dissociation step *Co(CO)(NO) → *Co(CO) + *NO on the (110) facet of CoAl terminated by both Al and Co by harmonic transition-state theory on optB88-vdW//rev-vdW-DF2 (remark: the same calculation in rev-vdW-DF2 missed its lab check on barriers; the saddle has no imaginary mode on a rigid slab) => log10 of the forward rate constant in s⁻¹ (200 °C) 7.5, log10 of the forward rate constant in s⁻¹ (300 °C) 8.4, log10 of the forward rate constant in s⁻¹ (400 °C) 9.1, log10 of the backward rate constant in s⁻¹ (300 °C, per site at unit coverages) 10.9
gas-phase reaction MgCp(CF3) → MgCp + CF3 by a collision-limit estimate on PBE0-D3(BJ) (remark: not checked against measurements) => log10 of an upper bound on the high-pressure rate constant in s⁻¹ (200 °C) -12.0, log10 of an upper bound on the high-pressure rate constant in s⁻¹ (300 °C) -6.8, log10 of an upper bound on the high-pressure rate constant in s⁻¹ (400 °C) -3.2
MoO(C<sub>2</sub>H<sub>5</sub>)Cl<sub>2</sub>* dissociation into MoOCl<sub>2</sub>* and C<sub>2</sub>H<sub>5</sub>* on Mo(110) by rev-vdW-DF2 (remark: the saddle is mainly another motion than the bond's breaking; further bonds break past the saddle) => Mo-C distance in the transition state (breaking bond) 2.63 Å, magnitude of the transition state's imaginary frequency (rigid slab) 62 cm-1, net Bader charge on the adsorbate in the transition state -2.03 e, zero-point correction to the forward barrier -0.02 eV
4H-SiC, substitutional S on the Si site, 4H polytype, charge -2, on the Si site with 4 C at 1.88 to 1.89 Å, atom: C with 3 Si at 1.84 to 1.91 Å and 1 S at 1.86 Å, 1.9 Å from the defect by PBEsol ΔSCF on r2SCAN geometries (remark: such values missed their lab check) => core-level C 1s binding-energy shift (relative to the same site in the perfect crystal) -0.43 eV, core-level C 1s binding-energy shift (relative to the mean over C's sites in the perfect crystal) -0.45 eV
aqueous cleavage of the Ge-O bond of GeF3-OSiH3 (a cluster model of SiGe's oxide) by H2O2 (keeping its O-O bond), 3 further explicit waters, etchant at 1 mol/L, associative path by r2SCAN-D4/SMD//B3LYP-D4 (remark: this method missed its lab check) => Gibbs energy barrier at 25 °C (largest rise from the reactants or any minimum reached first, even off the path) 45.9 kJ/mol, log10 of the Eyring rate per bond in s⁻¹ (25 °C, 1 mol/L of etchant) 4.8
the Ti adatom on Si-terminated C49 TiSi2(021), ideal cut by r²SCAN (remark: this method missed its lab check on pure metals' adatoms; a lower path may exist; uses lower magnetic states in which it wasn't relaxed; another, rearranged cut of this plane is lower; this ideal face wouldn't be stable in equilibrium) => migration barrier (across [100]) 1.70 eV, activation energy of diffusion, formation plus migration (across [100], stoichiometric crystal at 300 °C) 3.15 eV
baddeleyite-type HfO<sub>2</sub>, defect pair of substitutional Al on the Hf site and substitutional N on the O site, charge -1, spin 1/2, on the O site with 3 Hf at a mean 2.08 Å, about C1 symmetry, nucleus: O with 4 Hf at 2.12 to 2.27 Å, 3.03 Å from the atom with the most spin by r2SCAN on HSE06 geometries (remark: this charge is never the stable one; in a test radical the isotropic part was over 25% off the all-electron value) => isotropic ¹⁷O hyperfine coupling a -5.76 MHz, axial ¹⁷O hyperfine coupling b (A∥ = a + 2b) -2.40 MHz
gaseous GaF2I⁺, doublet, cation of: difluoroiodogallium by ωB97X-D3(BJ) => Hirshfeld charge on the Ga atom 0.84 e, Hirshfeld charge on each F atom -0.22 e, Hirshfeld charge on the I atom 0.60 e, Hirshfeld spin population on the Ga atom 0.02, Hirshfeld spin population on each F atom 0.00, Hirshfeld spin population on the I atom 0.97
amorphous mixed oxide of indium, gallium and zinc in the atomic proportions 5:1:6, 90 O atoms, defect-free, quenched sample 4 by r²SCAN (remark: not checked against measurements; a learned potential made the glass) => mean initial-state O 1s binding-energy shift (of the 5 bonded to 1 In, 1 Ga and 1 Zn, relative to the mean of all) -0.03 eV, mean initial-state O 1s binding-energy shift (of the 3 bonded to 1 In and 2 Zn, relative to the mean of all) -0.05 eV, mean initial-state O 1s binding-energy shift (of the 18 bonded to 1 In and 3 Zn, relative to the mean of all) -0.01 eV
amorphous InGaZnO<sub>4</sub> with a low mass density of 5.53 g cm⁻³, Zn atom (bonded to 4 O; 3.25 Å from the defect) at interstitial H (charge -1; as H on metal; nearest metals Zn at 1.6 Å, In at 2.0 Å, Zn at 3.2 Å, Zn at 3.3 Å and In at 3.7 Å) by HSE06 on r2SCAN geometries (remark: such values missed their lab check; a learned potential made the glass; usually not the lowest form at this charge) => quadrupole coupling C_Q of ⁶⁷Zn 22.9 MHz
isolated neutral Cr–Se diatomic system, lowest electronic state found, relative to the separate atoms by scalar-relativistic Hartree-Fock (remark: not checked against measurements) => interaction energy (0.25 Å apart) 8650.8 eV, interaction energy (0.3 Å apart) 5646.6 eV, interaction energy (0.35 Å apart) 3909.5 eV, interaction energy (0.4 Å apart) 2666.3 eV, interaction energy (0.45 Å apart) 1855.0 eV, interaction energy (0.5 Å apart) 1332.0 eV
isolated neutral Be–Co diatomic system, lowest electronic state found, head-on collision, by centre-of-mass energy by scalar-relativistic PBE0 (remark: not checked against measurements) => distance of closest approach (at 1000 eV) 0.2896 Å, distance of closest approach (at 3000 eV) 0.1749 Å
gas-phase reaction HCl + Si(NH2)(OSiH3)3 → NH3 + SiCl(OSiH3)3, second reactant: a molecular model of an amino group on oxide; surface modeled: silicon oxynitride by PBE0-D3(BJ)//ωB97X-D3(BJ) (remark: not checked against measurements) => reaction enthalpy at 298 K -31.6 kJ/mol
bare Si(100) slab with p(2×2) dimer buckling, surface Si atom (bonded to 3 Si, and to Cl of the adsorbate; 0.3 Å below the adsorbate-free surface's top heavy atom; one of 2 alike) beside reacted ZrCl4 (split into Cl2Zr (on Si) and 2 × Cl (on Si)), coverage 0.85 per nm² by HSE06 ΔSCF on r2SCAN+rVV10 geometries (remark: its lab check passed, but had no case like this; other products may be lower) => core-level Si 2p3/2 binding energy (from the vacuum level of the adsorbate-free surface, calibrated to one measured line) 105.15 eV, core-level Si 2p3/2 binding-energy shift (relative to the substrate's own line) 0.85 eV
single In atom on S-deficient freestanding monolayer 1T-ZrS<sub>2</sub>, with a closest pair of S atoms removed from the top and bottom surfaces by RPBE on r2SCAN+rVV10 geometries (remark: not checked against measurements; the empty opening is metastable; assumes that the spin changes freely) => barrier to pass through the sheet from where it lands 1.52 eV
α-AlF<sub>3</sub>(01-12) + 1 AlF<sub>3</sub>, ligand transfer F* + SiCl3(CH3) → Cl* + SiFCl2(CH3), which hands Cl to the added Al atom (originally bonded to 5 F), 1.92 nm² cell by transition-state theory on r2SCAN+rVV10 (remark: this method missed its lab check on barriers; a lower path may exist; the barrier may be largely the molecule's release from another site) => log10 of the rate of crossing the barrier in s⁻¹ (from the gas at 1 Torr, per free site, 150 °C) -9.9, log10 of the rate of crossing the barrier in s⁻¹ (from the gas at 1 Torr, per free site, 250 °C) -8.0, log10 of the rate of crossing the barrier in s⁻¹ (from the gas at 1 Torr, per free site, 350 °C) -6.6, log10 of the rate constant of crossing the barrier in s⁻¹ (from the adsorbed state, 150 °C) -6.7, log10 of the rate constant of crossing the barrier in s⁻¹ (from the adsorbed state, 250 °C) -3.1, log10 of the rate constant of crossing the barrier in s⁻¹ (from the adsorbed state, 350 °C) -0.7
antipolar orthorhombic (Pbca) ZrO2 with Y on 6.25% of the cation sites and compensating vacancies on 1.56% of the O sites, with the dopants filling adjacent cation planes in turn, normal to the polar phase's b axis, stress-free, Zr30Y2O63 cell by r2SCAN+rVV10 (remark: not checked against measurements) => computed band gap (counting any defect levels) 3.94 eV
the gas-phase ligand exchange SnCl4 + Al(CH3)3 → Sn(CH3)Cl3 + Al(CH3)2Cl by ωB97X-D3(BJ) => Sn-C distance (new bond in the first product) 2.10 Å, Sn-C Mayer bond order (new bond in the first product) 1.08, Hirshfeld charge on the Sn in the first product 0.56 e, Al-Cl distance (new bond in the second product) 2.11 Å, Al-Cl Mayer bond order (new bond in the second product) 1.14, Hirshfeld charge on the Al in the second product 0.58 e
isolated neutral Al–Ga diatomic system, lowest electronic state found, spin-unrestricted by scalar-relativistic r2SCAN => expectation value of S² (0.5 Å apart) 0.00, expectation value of S² (0.6 Å apart) 2.01, expectation value of S² (0.7 Å apart) 0.00, expectation value of S² (0.8 Å apart) 2.01, expectation value of S² (0.9 Å apart) 2.01, expectation value of S² (1 Å apart) 2.01
ScNiGa<sub>2</sub> (space group Cmcm), r2SCAN structure, axes a < c < b by GGA-PBEsol => ballistic conductance per area (across the (111) plane) 0.534 ×10¹⁵ S/m²
Si<sub>2</sub>H<sub>6</sub>* + F* → SiH<sub>3</sub>SiH<sub>2</sub>* + HF* on Ru/Si-terminated CsCl-type RuSi(110) by harmonic transition-state theory on r2SCAN+rVV10//rev-vdW-DF2 (remark: the same calculation in rev-vdW-DF2 missed its lab check on barriers; a bond is so stretched that an adsorbate may be little more than its pieces) => log10 of the backward rate constant in s⁻¹ (300 °C, per site at unit coverages) 8.5
OH-terminated amorphous Al<sub>2</sub>O<sub>3</sub> (7.2 OH nm⁻²), reaction [C4H7O2]* + MoO2Cl2 → Cl* + [C4H7O2]MoO2Cl* at a full inhibitor layer of butanoic acid (bound by nPrCOOH + OH* → C4H7O2* + H2O; 4.5 per nm²), 1.11 nm² cell, gas at 10 Pa by transition-state theory on HSE06-D3(BJ)//r2SCAN+rVV10 (remark: not checked against measurements; an unconfirmed saddle; one patch of a glass that a learned potential made; the slab has a lower form; with estimated vibrations) => log10 of the rate constant of the reaction from the adsorbed state in s⁻¹ (400 °C) 2.6
Ge-Ge bond oxidation by HO<sub>2</sub>⁻ in water (Ge cluster model GeH<sub>2</sub>F-GeH<sub>3</sub>), 3 further explicit waters, etchant at 1 mol/L, multistep oxidation by PBE0-D3(BJ)/SMD//B3LYP-D4 (remark: this method missed its lab check) => Gibbs energy of the reactant complex relative to the separated reactants (25 °C) 22.1 kJ/mol, Gibbs energy of the first transition state relative to the separated reactants (Ge-O forms and 2 H transfers, 25 °C) 24.8 kJ/mol, Gibbs energy of the intermediate relative to the separated reactants (adduct, 25 °C) -7.7 kJ/mol, Gibbs energy of the second transition state relative to the separated reactants (Ge-O forms, Ge-Ge breaks and O-O breaks, 25 °C) 64.5 kJ/mol, Gibbs energy of the product complex relative to the separated reactants (25 °C) -355.7 kJ/mol
Pbca HfO<sub>2</sub> with 3.12% Si cation-site substitution and 3.12% uncompensated O-site vacancies, stress-free, one quasi-random Hf31SiO62 cell by HSE06 on r2SCAN+rVV10 geometries (remark: not checked against measurements) => computed band gap (counting any defect levels) 2.38 eV
CH<sub>2</sub>CH* dissociation to CH<sub>2</sub>C* + H* at the (0001) surface of ruthenium by harmonic transition-state theory on rev-vdW-DF2 (remark: this method missed its lab check on barriers) => log10 of the forward rate constant in s⁻¹ (200 °C) 12.7, log10 of the forward rate constant in s⁻¹ (300 °C) 12.8, log10 of the forward rate constant in s⁻¹ (400 °C) 12.9, log10 of the backward rate constant in s⁻¹ (300 °C, per site at unit coverages) 7.7
amorphous mixed oxide of indium, gallium and zinc in the atomic proportions 1:1:2, Zn atom (bonded to 4 O and 1 H; to 4 O without the defect; 1.59 Å from the defect) at an O vacancy holding one H (charge +1; as H on metal; the missing O was bonded to 1 In, 1 Ga and 2 Zn; nearest metals Zn at 1.6 Å, In at 2.0 Å, Ga at 2.5 Å, Zn at 3.1 Å and Zn at 3.3 Å) by r²SCAN (remark: such values missed their lab check; a learned potential made the glass; includes a lasting rearrangement of the glass; the sign means little, as η is near 1) => quadrupole coupling C_Q of ⁶⁷Zn 16.3 MHz, field-gradient asymmetry η 0.95
F adsorbed on clean Ge(100)-p(2×2) with tilted dimers, 4.7 atoms/nm², reaction F(g) → F(surface), 1.28 nm² cell by RPBE//r2SCAN+rVV10 (remark: r2SCAN+rVV10 missed its lab check on metals) => mean reaction energy (from zero up to this coverage) -4.30 eV
polar Pca2₁ Hf<sub>0.5</sub>Zr<sub>0.5</sub>O<sub>2</sub> containing Yb on 18.8% of cation sites together with compensating O-site vacancies on 4.69% of O sites, stress-free, one quasi-random Hf13Zr13Yb6O61 cell, single domain, axis 1 the long one and 3 along the polarization as counted from fluorite by DFT-LDA (remark: not checked against measurements; the polar phase is strongly distorted) => elastic constant C11 353 GPa, elastic constant C22 400 GPa, elastic constant C33 399 GPa, elastic constant C23 145 GPa, elastic constant C13 132 GPa, elastic constant C12 149 GPa
monoclinic Ga<sub>2</sub>O<sub>3</sub>, defect pair of substitutional N on the O site and the Ga vacancy, charge +3, at a 4-fold site of Ga and a 3-fold site of O, C1 but nearly Cs symmetry, local vibrational mode: the 2nd highest of 3 by r²SCAN (remark: its lab check passed, but had no case like this; the defect's name may not fit its relaxed structure) => isotope shift of the harmonic wavenumber (¹⁵N in place of ¹⁴N at the defect's N) -24.4 cm-1
AlCl(ads) on Ir(111) by r2SCAN+rVV10//rev-vdW-DF2 (remark: the same calculation in rev-vdW-DF2 missed its lab check) => adsorption energy (negative if bound) -4.18 eV, formation energy (against Al(s), HCl(g) and H2(g)) -3.42 eV
clean copper (111) surface, reaction [C2H3O2]* + HfCp2Cl2 → Cl* + [C2H3O2]Hf(C5H5)2Cl* (HfCp2Cl2 = dichlorobis(cyclopentadienyl)hafnium) at a full inhibitor layer of acetic acid (bound by AcOH → C2H3O2* + ½ H2; 6.7 per nm²), less one molecule per cell,, 1.48 nm² cell, gas at 10 Pa by transition-state theory on rev-vdW-DF2//r2SCAN+rVV10 (remark: not checked against measurements; with estimated vibrations) => log10 of the net rate per site in s⁻¹, ignoring competing reactions (150 °C) -10.7, log10 of the net rate per site in s⁻¹, ignoring competing reactions (250 °C) -8.9, log10 of the net rate per site in s⁻¹, ignoring competing reactions (350 °C) -7.7
Cl substituting for Al at the coincidence interface of NiAl(110) with Si-terminated 3C-SiC(111), substituting on the most compressed Al site, one solute atom per 1.16 nm², matched at 10:14 surface cells, rotated by 10.9°, SiC strained by 1.4% and -0.6% by r²SCAN (remark: not checked against measurements; an idealized interface, with no sites tried inside the SiC) => segregation energy from a substitutional site in bulk NiAl (negative if bound) 0.08 eV